Crystal & Space group & Theory & Result & observed \\
\hline
MgZn$_{2}$N$_{2}$ & P$\bar{3}$m1 & DFT-r2SCAN & average Mg vibrational frequency ω$_{av}$ 251 cm⁻¹; average Zn vibrational frequency ω$_{av}$ 176 cm⁻¹; average N vibrational frequency ω$_{av}$ 447 cm⁻¹ & - \\
inverse spinel Mg$_{2}$SnO$_{4}$ & Imma & DFT-r2SCAN & average Mg vibrational frequency ω$_{av}$ 335 cm⁻¹; average Sn vibrational frequency ω$_{av}$ 216 cm⁻¹; average O vibrational frequency ω$_{av}$ 459 cm⁻¹ & - \\
CaBi$_{2}$TiO$_{6}$ & R3 & DFT-r2SCAN & average Ca vibrational frequency ω$_{av}$ 252 cm⁻¹; average Bi vibrational frequency ω$_{av}$ 94 cm⁻¹; average Ti vibrational frequency ω$_{av}$ 309 cm⁻¹; average O vibrational frequency ω$_{av}$ 370 cm⁻¹ & - \\
MnPS3 & R-3 & r²SCAN+rVV10 & average Mn vibrational frequency ω$_{av}$ 132 cm⁻¹; average P vibrational frequency ω$_{av}$ 413 cm⁻¹; average S vibrational frequency ω$_{av}$ 250 cm⁻¹ & - \\
CsSCN & Pnma & r²SCAN+rVV10 & average Cs vibrational frequency ω$_{av}$ 57 cm⁻¹; average C vibrational frequency ω$_{av}$ 750 cm⁻¹; average N vibrational frequency ω$_{av}$ 518 cm⁻¹; average S vibrational frequency ω$_{av}$ 205 cm⁻¹ & - \\
LiSO$_{3}$F & C2/m & r²SCAN+rVV10 & average Li vibrational frequency ω$_{av}$ 390 cm⁻¹; average S vibrational frequency ω$_{av}$ 688 cm⁻¹; average O vibrational frequency ω$_{av}$ 514 cm⁻¹; average F vibrational frequency ω$_{av}$ 350 cm⁻¹ & - \\
ZrIr$_{3}$B$_{4}$ & P6$_{3}$/m & DFT-r2SCAN & average Zr vibrational frequency ω$_{av}$ 197 cm⁻¹; average Ir vibrational frequency ω$_{av}$ 140 cm⁻¹; average B vibrational frequency ω$_{av}$ 500 cm⁻¹ & - \\
CuRu$_{3}$O$_{12}$ & R3c & DFT-r2SCAN & average Cu vibrational frequency ω$_{av}$ 156 cm⁻¹; average Ru vibrational frequency ω$_{av}$ 264 cm⁻¹; average O vibrational frequency ω$_{av}$ 410 cm⁻¹ & - \\
Bi2WO6 & Pca21 & DFT-r2SCAN & average Bi vibrational frequency ω$_{av}$ 102 cm⁻¹; average W vibrational frequency ω$_{av}$ 200 cm⁻¹; average O vibrational frequency ω$_{av}$ 420 cm⁻¹ & - \\
NaCuO & I4/mmm & DFT-r2SCAN & average Na vibrational frequency ω$_{av}$ 202 cm⁻¹; average Cu vibrational frequency ω$_{av}$ 172 cm⁻¹; average O vibrational frequency ω$_{av}$ 435 cm⁻¹ & - \\
KFe(SO4)2 & C2/m & r²SCAN+U & average K vibrational frequency ω$_{av}$ 107 cm⁻¹; average Fe vibrational frequency ω$_{av}$ 244 cm⁻¹; average S vibrational frequency ω$_{av}$ 683 cm⁻¹; average O vibrational frequency ω$_{av}$ 509 cm⁻¹ & - \\
LiSrSbS$_{3}$ & P2$_{1}$/c & DFT-r2SCAN & average Li vibrational frequency ω$_{av}$ 239 cm⁻¹; average Sr vibrational frequency ω$_{av}$ 110 cm⁻¹; average Sb vibrational frequency ω$_{av}$ 122 cm⁻¹; average S vibrational frequency ω$_{av}$ 206 cm⁻¹ & - \\
AgMgP$_{2}$O$_{7}$ & C2 & DFT-r2SCAN & average Ag vibrational frequency ω$_{av}$ 129 cm⁻¹; average Mg vibrational frequency ω$_{av}$ 304 cm⁻¹; average P vibrational frequency ω$_{av}$ 629 cm⁻¹; average O vibrational frequency ω$_{av}$ 514 cm⁻¹ & - \\
BaCuF$_{5}$ & Immm & DFT-r2SCAN & average Ba vibrational frequency ω$_{av}$ 86 cm⁻¹; average Cu vibrational frequency ω$_{av}$ 294 cm⁻¹; average F vibrational frequency ω$_{av}$ 285 cm⁻¹ & - \\
MgBe$_{2}$Se$_{3}$ & Cc & DFT-r2SCAN & average Mg vibrational frequency ω$_{av}$ 265 cm⁻¹; average Be vibrational frequency ω$_{av}$ 441 cm⁻¹; average Se vibrational frequency ω$_{av}$ 157 cm⁻¹ & - \\
Rb$_{4}$In$_{2}$S$_{5}$ & P$\bar{1}$ & r²SCAN+rVV10 & average Rb vibrational frequency ω$_{av}$ 70 cm⁻¹; average In vibrational frequency ω$_{av}$ 129 cm⁻¹; average S vibrational frequency ω$_{av}$ 201 cm⁻¹ & - \\
SrScO(BO$_{3}$) & Pnma & DFT-r2SCAN & average Sr vibrational frequency ω$_{av}$ 152 cm⁻¹; average Sc vibrational frequency ω$_{av}$ 268 cm⁻¹; average B vibrational frequency ω$_{av}$ 891 cm⁻¹; average O vibrational frequency ω$_{av}$ 459 cm⁻¹ & - \\
CrB$_{2}$ & P6$_{3}$/mmc & DFT-r2SCAN & average Cr vibrational frequency ω$_{av}$ 313 cm⁻¹; average B vibrational frequency ω$_{av}$ 666 cm⁻¹ & - \\
Sc$_{2}$Se$_{2}$S & Immm & DFT-r2SCAN & average Sc vibrational frequency ω$_{av}$ 200 cm⁻¹; average Se vibrational frequency ω$_{av}$ 146 cm⁻¹; average S vibrational frequency ω$_{av}$ 213 cm⁻¹ & - \\
KErTe$_{2}$ & R$\bar{3}$m & r²SCAN+rVV10 & average K vibrational frequency ω$_{av}$ 116 cm⁻¹; average Er vibrational frequency ω$_{av}$ 92 cm⁻¹; average Te vibrational frequency ω$_{av}$ 99 cm⁻¹ & - \\
SrY$_{2}$Si$_{3}$O$_{10}$ & P$\bar{1}$ & DFT-r2SCAN & average Sr vibrational frequency ω$_{av}$ 137 cm⁻¹; average Y vibrational frequency ω$_{av}$ 186 cm⁻¹; average Si vibrational frequency ω$_{av}$ 592 cm⁻¹; average O vibrational frequency ω$_{av}$ 487 cm⁻¹ & - \\
FeIn(AsO$_{4}$)$_{2}$ & I$\bar{4}$m2 & r²SCAN+U & average Fe vibrational frequency ω$_{av}$ 188 cm⁻¹; average In vibrational frequency ω$_{av}$ 170 cm⁻¹; average As vibrational frequency ω$_{av}$ 331 cm⁻¹; average O vibrational frequency ω$_{av}$ 459 cm⁻¹ & - \\
ZnGeAs$_{2}$ & P$\bar{4}$m2 & DFT-r2SCAN & centroid of the phonon DOS 175 cm⁻¹; Debye temperature θ$_{D}$ from the average phonon frequency 337 K; widest gap in the phonon density of states 0 cm⁻¹; ZPE 32.6 meV per atom; c$_{v}$ at 298 K 0.323 J/g·K & ZnGeAs2 (I-42d): Debye temperature 263 K (from elastic constants) \\
HfTiSnO6 & P42nm & DFT-r2SCAN & average Hf vibrational frequency ω$_{av}$ 148 cm⁻¹; average Ti vibrational frequency ω$_{av}$ 295 cm⁻¹; average Sn vibrational frequency ω$_{av}$ 208 cm⁻¹; average O vibrational frequency ω$_{av}$ 446 cm⁻¹ & - \\
NaGaGe2O6 & C2/c & DFT-r2SCAN & average Na vibrational frequency ω$_{av}$ 187 cm⁻¹; average Ga vibrational frequency ω$_{av}$ 223 cm⁻¹; average Ge vibrational frequency ω$_{av}$ 305 cm⁻¹; average O vibrational frequency ω$_{av}$ 480 cm⁻¹ & - \\
Li$_{8}$PuO$_{6}$ & R$\bar{3}$ & DFT-r2SCAN & average Li vibrational frequency ω$_{av}$ 425 cm⁻¹; average Pu vibrational frequency ω$_{av}$ 131 cm⁻¹; average O vibrational frequency ω$_{av}$ 369 cm⁻¹ & - \\
Ba$_{2}$ScInS$_{5}$ & Cmc2$_{1}$ & r²SCAN+rVV10 & average Ba vibrational frequency ω$_{av}$ 92 cm⁻¹; average Sc vibrational frequency ω$_{av}$ 198 cm⁻¹; average In vibrational frequency ω$_{av}$ 126 cm⁻¹; average S vibrational frequency ω$_{av}$ 220 cm⁻¹ & - \\
Y2Pd2O5 & P42/m & DFT-r2SCAN & average Y vibrational frequency ω$_{av}$ 170 cm⁻¹; average Pd vibrational frequency ω$_{av}$ 206 cm⁻¹; average O vibrational frequency ω$_{av}$ 441 cm⁻¹ & - \\
Ca5GeBr12 & C2/m & r²SCAN+rVV10 & average Ca vibrational frequency ω$_{av}$ 178 cm⁻¹; average Ge vibrational frequency ω$_{av}$ 109 cm⁻¹; average Br vibrational frequency ω$_{av}$ 97 cm⁻¹ & - \\
PtTiO$_{4}$ & I4$_{1}$md & DFT-r2SCAN & average Pt vibrational frequency ω$_{av}$ 198 cm⁻¹; average Ti vibrational frequency ω$_{av}$ 272 cm⁻¹; average O vibrational frequency ω$_{av}$ 481 cm⁻¹ & - \\
double perovskite Sr$_{2}$EuRuO$_{6}$ & - & DFT-r2SCAN & average Sr vibrational frequency ω$_{av}$ 125 cm⁻¹; average Eu vibrational frequency ω$_{av}$ 149 cm⁻¹; average Ru vibrational frequency ω$_{av}$ 263 cm⁻¹; average O vibrational frequency ω$_{av}$ 376 cm⁻¹ & - \\
Ba$_{3}$GeS$_{5}$ & Pnma & r²SCAN+rVV10 & average Ba vibrational frequency ω$_{av}$ 83 cm⁻¹; average Ge vibrational frequency ω$_{av}$ 223 cm⁻¹; average S vibrational frequency ω$_{av}$ 209 cm⁻¹ & - \\